compound	system	theory	remark	E − 0.5 E(perovskite CaTiO<sub>3</sub>) − 0.5 E(perovskite CaZrO<sub>3</sub>) [meV per formula unit]
a (111) superlattice of perovskite CaTiO3 and CaZrO3	2 and 2 cation planes in turn, stress-free	HSE06 on r²SCAN+rVV10 geometries	not checked against measurements	78.9